Computed values

According to r2SCAN+rVV10, EtSH adsorbed on Ge(100)-(2×1), with one SH and one H on each dimer, and every SH on the same side of the row (coverage 0.78 per nm², intact) has a nearest nonbonded approach of adsorbate S to surface H of 2.80 Å.